Computed values

HSE06 hybrid DFT run on zinc-blende GaP [F-43m], Cl on P's site, neutral, Cl relaxed off the site finished: Cl–Ga distance for the 2 nearest Ga atoms among the neighbors of Cl and of its initial site = 2.37 Å, interatomic distance between Cl and the 3rd through 4th nearest of the gallium atoms neighboring it or its unrelaxed position = 2.89 Å